Calculated properties

Calculations on SH-for-N substitution in a suspended h-BN monolayer with rev-vdW-DF2 (remark: such values missed their lab check) yield a (0/+1) defect level above the top of the valence band of -0.52 eV, a vacuum-referenced (+1/0) charge transition level of -6.49 eV, a (−1/0) defect level above the top of the valence band of 5.01 eV and a vacuum-referenced (0/-1) charge transition level of -0.97 eV.

With LAK on r2SCAN geometries, we obtain for an In atom (neighbours O at 2.05, 2.11, 2.17, 2.18 and 2.25 Å; nearest metal Zn at 3.09 Å; 4.02 Å from the defect) at interstitial H (charge 0; as H on metal; nearest metals In at 2.0 Å, Ga at 2.1 Å, Ga at 2.7 Å, Ga at 2.7 Å and In at 2.8 Å) in amorphous InGaZnO4 (cooled at 3 K/ps) (remark: a learned potential made the glass; the structure isn't a minimum in HSE06; the isotropic part lacks core polarization; this form is never the stable one in HSE06) a ¹¹⁵In isotropic hyperfine coupling constant of -25.0 MHz, a principal ¹¹⁵In hyperfine coupling constant of least magnitude of -24.0 MHz, a ¹¹⁵In hyperfine interaction along the principal axis of second-strongest coupling of -25.5 MHz and a strongest principal hyperfine coupling to the indium-115 nucleus of -25.6 MHz.

Calculations on dissociative electron attachment to gas-phase MnOBr2 yielding MnBr2⁻ + O with B2GP-PLYP-D3(BJ)//ωB97X-D3(BJ) (remark: not checked against measurements; spin-contaminated) yield a 0 K thermochemical threshold energy of 0.26 eV.

With r2SCAN, we obtain for an O atom (neighbours Ga at 1.87 Å (which has 4 O), Ga at 1.88 Å (3 O), Ga at 2.10 Å (6 O); 2.67 Å from the defect) at an O vacancy (charge +1; the missing O was bonded to 2 In and 2 Ga; nearest metals Ga at 1.8 Å, In at 2.5 Å, Ga at 2.6 Å, In at 2.8 Å and Ga at 3.4 Å) in a-In-Ga-O (cation ratio In:Ga = 2:1) (remark: not checked against measurements; a learned potential made the glass; it may ionize in a larger cell; this form is never the stable one in HSE06) an isotropic component of the ¹⁷O hyperfine tensor of -84.0 MHz, a ¹⁷O hyperfine coupling A_xx (smallest-magnitude principal value) of -72.0 MHz, an oxygen-17 principal hyperfine parameter A of intermediate magnitude of -72.0 MHz and a principal ¹⁷O hyperfine coupling constant of largest magnitude of -108 MHz.

With transition-state theory on ωB97M-V//PBE0-D3(BJ), we obtain for the gas-phase reaction BH2(NEtMe) → BH2(NHMe) + C2H4 (remark: not checked against measurements) a log10(k∞/s⁻¹) at 200 °C of -26.6, a log10(k∞/s⁻¹) at 300 °C of -19.4 and a log10(k∞/s⁻¹) at 400 °C of -14.4.

Calculations on the reaction Ru(chd)(CO)3 → Ru(chd)(CO)2* + CO (Ru(chd)(CO)3 = tricarbonyl(1,3-cyclohexadiene)ruthenium) on TiN(111) ending in a complete oxygen layer at the would-be nitrogen sites, with every third O atom bonded to H (A = 0.93 nm², P = 10 Pa) with transition-state theory on rev-vdW-DF2//r2SCAN+rVV10 (remark: this method missed its lab check on sticking probabilities) yield a log10 of the net turnover frequency in s⁻¹ at 150 °C, neglecting competing reactions of -11.4, a log10 of the net turnover frequency in s⁻¹ at 250 °C, neglecting competing reactions of -9.2, a log10 of the net turnover frequency in s⁻¹ at 350 °C, neglecting competing reactions of -7.6 and a log10 of the net turnover frequency in s⁻¹ at 450 °C, neglecting competing reactions of -6.5.

Calculations on the aqueous cleavage of the Hf-O bond of Hf(OH)3-OAl(OH)2(H2O) (a cluster model of doped or mixed HfO2) by H3PO4 (with 3 extra explicit water molecules and 1 M etchant, route where the new group first attaches to the metal) with ωB97M-V/C-PCM//B3LYP-D4 (remark: this method missed its lab check; includes the metal's uptake of water; the metal may hold too few waters; forms with a further bridge, which can be much lower, were left out) yield a Gibbs free energy of association of the separated reactants into the reactant complex at 25 °C of -17.7 kJ/mol, a free energy of intermediate 1 (bond not yet cleaved, new ligand other than water bound to the metal) at 25 °C with respect to the separated reactants of -79.1 kJ/mol, a G_rel of the 2nd TS (H transfer, 25 °C, reference: reactants at infinite separation) of -51.7 kJ/mol, a Gibbs free energy of the second intermediate (bond intact, new non-water ligand on the metal) relative to the separated reactants at 25 °C of -157.5 kJ/mol, a ΔG(TS3, Hf–O cleavage) vs. separated reactants at 25 °C of -65.5 kJ/mol and a Gibbs free energy change from the separated reactants to the product complex at 25 °C of -65.0 kJ/mol.

Calculations on gaseous BH3(PH3) (name: trihydrido(phosphine)boron) with ωB97X-D3(BJ) yield a Hirshfeld atomic charge of B of -0.15 e, a Hirshfeld charge on each terminal H atom bonded to the central B of -0.07 e and a sum of Hirshfeld atomic charges over the phosphine ligand of 0.37 e.

Calculations on the decomposition of chemisorbed or physisorbed CH3 to surface-bound CH2 and H on Al/Ir-terminated IrAl(110) with rev-vdW-DF2 yield a length of the breaking C-H bond in the transition state of 1.55 Å, a magnitude of the imaginary vibrational wavenumber at the saddle point, slab kept rigid of 749 1/cm, a net atomic Bader charges summed over the adsorbate in the transition state of -0.36 e and a ZPVE correction to the forward barrier height of -0.13 eV.

With DD-RSH-CAM, we obtain for Ru incorporated on the Ge sublattice in α-germanium telluride (space group R3m) (remark: spin-orbit coupling matters here, and is left out; less sure for a partly filled d or f shell; a charge may not be stable; this method missed its lab check) a (−3/0) defect level above the top of the valence band of 0.35 eV and a (−3/0) defect level below the bottom of the conduction band of 0.20 eV.

Calculations on the reaction MoO* → Mo* + O* on Mo(321) with rev-vdW-DF2 (remark: this method puts whole depositions too far uphill) yield a reaction energy for separately adsorbed reactants and products of 0.19 eV.

With HSE06, we obtain for Mo incorporated on the Hf sublattice in baddeleyite-type hafnia (lowest formation energy configuration for each q) (remark: the supercell may bias an open shell's anisotropy; not checked against measurements) an E_f(strained) − E_f(unstrained) for q = -1 at E_F = E_VBM, hydrostatic ΔV/V_0 = -1.5% of 59 meV, an E_f(strained) − E_f(unstrained) for q = -1 at E_F = E_VBM, hydrostatic ΔV/V_0 = +1.5% of -38 meV, a strain-induced shift in formation energy under -2% in-plane biaxial strain on (001), q = -1, E_F = E_VBM of 82 meV, a strain-induced shift in formation energy under +2% in-plane biaxial strain on (001), q = -1, E_F = E_VBM of -56 meV, a formation energy change ΔE_form at the VBM for defect charge -1 (uniaxial stress ∥ [100], -1% strain) of 62 meV and a formation energy change ΔE_form at the VBM for defect charge -1 (uniaxial stress ∥ [100], +1% strain) of -60 meV.

With r2SCAN, we obtain for P solute at the (10-13)[1-210] STGB in hcp Ru (replacing Ru, 4.5 solute atoms per nm²) a minimum P-Ru internuclear distance of 2.38 Å, a smallest distance between two P atoms of 2.70 Å, a phosphorus solute charge by Bader partitioning of -0.20 e and a solute-induced expansion normal to the boundary (relative to the clean boundary) of -0.12 Å.

Calculations on gaseous NI3 (name: nitrogen triiodide) with ωB97X-D3(BJ) yield an E_ZPE of 0.129 eV.

With r2SCAN, we obtain for a Zn atom (bonded to 5 O; 3.87 Å from the defect) at interstitial H (charge +1; as a hydroxyl; nearest metals Ga at 2.4 Å, In at 2.4 Å, In at 2.7 Å, Zn at 2.8 Å and Zn at 3.0 Å) in amorphous phase of In-Ga-Zn-O with 2:1:2 cation stoichiometry (remark: not checked against measurements; a learned potential made the glass; without the cell's charged background, about 0.2 eV higher per unit of positive charge; with the core hole its sign may differ) an initial-state Zn 1s core-level binding energy shift relative to the Zn average in the defect-free film of -0.32 eV and an initial-state chemical shift of the Zn 1s XPS binding energy from the same atom's defect-free value of -0.21 eV.

Calculations on one N2 molecule in porous organosilicate glass (SiCOH) with two methyl groups to three Si (modelled as Si27C18O45H54) (at one cell's bottleneck, centred 2.82 Å from the nearest atom of the undisturbed glass, closest contact N to H 2.87 Å, at the transition state) with r2SCAN+rVV10 (remark: the glass is a bond-switching model; a lower path may be missing; the top is approximate, as no saddle converged) yield a net Bader charge on the molecule of -0.01 e, an intramolecular bond length of 1.112 Å, a largest single-atom displacement of the glass network of 0.11 Å and a glass deformation energy E_def of 0.00 eV.

With rev-vdW-DF2, we obtain for the reaction Cu(acac)2* → Cu(acac)* + acac* on Al-terminated θ-CuAl2(001) precovered with 15.9 Al per nm² (1.83 nm² cell, acac: acetylacetonate) (remark: this method missed its lab check on clean surfaces' barriers; the saddle is mainly another motion than the bond's breaking; the clean surface's value is doubtful) a coverage-induced shift of the transition-state energy from its clean-surface value, both relative to the gas phase of -0.10 eV.

With rev-vdW-DF2, we obtain for the step NH3* + O* → NH2* + OH* on Ir(111) with a preadsorbed O coverage of 7.8 nm⁻² (surface cell area 1.03 nm²) (remark: this method missed its lab check on clean surfaces' barriers; the top lies below the separated reactants or products) a barrier height from the separately adsorbed reactants of 0.71 eV, an E_TS − E(separately adsorbed products) of -0.04 eV and a coverage-induced shift of the transition-state energy from its clean-surface value, both relative to the gas phase of 0.77 eV.

Calculations on Li incorporated on the Ga sublattice in wurtzite gallium nitride (N_defect = 1e20 cm^-3, charge state -2, free-carrier scattering omitted) with PBEsol (partly with r2SCAN force constants) + T-matrix and Boltzmann transport (remark: the same calculation in r2SCAN missed its lab check on dopants that give free carriers) yield an average defect scattering rate of 1 THz phonons from mass contrast alone of 0.037 ns⁻¹, an average defect scattering rate of 1.5 THz phonons from mass contrast alone of 0.18 ns⁻¹, an average defect scattering rate of 2 THz phonons from mass contrast alone of 0.54 ns⁻¹, an average defect scattering rate of 3 THz phonons from mass contrast alone of 2.5 ns⁻¹, an average defect scattering rate of 4 THz phonons from mass contrast alone of 7.9 ns⁻¹ and an average defect scattering rate of 6 THz phonons from mass contrast alone of 47 ns⁻¹.

Calculations on an O atom (neighbours Ga at 1.78 Å (which has 5 O), Ga at 1.78 Å (4 O)) in amorphous Ga2O3 (defect-free, quenched sample 2, 1 eV broadening, energy scale calibrated to ZnO's measured peak) with r2SCAN with a full core hole (remark: not checked against measurements; a learned potential made the glass) yield a peak absorption cross section at the oxygen K edge (1st peak out of 3) of 0.70 Mb, an O K-edge absorption cross section at the 2nd of 3 peaks of 1.16 Mb and an O K-edge XANES peak cross-section (peak 3 of 3) of 0.56 Mb.

Calculations on Si3Ge (space group P-4m2) in which Bi replaces 2.08% of the Si atoms (7.5×10²⁰ cm⁻³) (ordered alloy, periodic array of neutral dopants, site beside 2 Si and 2 Ge, at the undoped r2SCAN lattice, site symmetry mm2, no spin-orbit coupling) with LAK on r2SCAN geometries (remark: the same calculation in HSE06 missed its lab check; another form is close in energy, and other methods may prefer it) yield a Drude effective mass of the dopant-free host with as many conduction electrons, modelled with rigid bands of 0.456 mₑ and an unscreened plasma frequency ħω_p (rigid-band model of the undoped host, same electron density) of 1.51 eV.

With DD-r2SCAN, we obtain for Ru incorporated on the Al sublattice in alpha-aluminum oxide (space group R-3c) (lowest formation energy configuration for each q) (remark: the supercell may bias an open shell's anisotropy; not checked against measurements) a lowest eigenvalue of the elastic dipole tensor in charge state 0 (positive for lattice expansion) of 10.6 eV, an intermediate eigenvalue of the elastic dipole tensor in charge state 0 (positive for lattice expansion) of 11.4 eV and a largest principal value of the elastic dipole tensor in charge state 0 (positive for lattice expansion) of 11.4 eV.

Calculations on [Si(H3SiO4)(OH)3] = [Si(H2SiO4)(OH)3]⁻ + H⁺ in aqueous solution (ligand, in any protonation state: silicate) with r2SCAN-D4/SMD//B3LYP-D4 with 12 explicit outer waters (remark: the same calculation in ωB97M-V/SMD missed its lab check; the method's mean absolute error on like measurements is 2.6 log units; a structure keeps a stray imaginary mode) yield an ionisation constant pKa at 25 °C of 4.8.

With r2SCAN, we obtain for an O atom (bonded to 3 In; 2.37 Å from the defect) at interstitial H (charge +1; as a hydroxyl; nearest metals In at 2.5 Å, In at 2.8 Å, In at 2.9 Å, In at 3.1 Å and In at 3.1 Å) in amorphous phase of In-Ga-Zn-O with 3:1:1 cation stoichiometry (remark: such values missed their lab check; a learned potential made the glass) a ¹⁷O quadrupole coupling C_Q (eQV_zz/h) of 6.08 MHz and an EFG asymmetry parameter η of 0.22.